Computed values

Sn3Sr4O10 (space group P21/c) was studied in PBEsol (remark: the Ruddlesden-Popper cell can't hold tilts that may lower it), where its static k value (at 0 K) equals 17.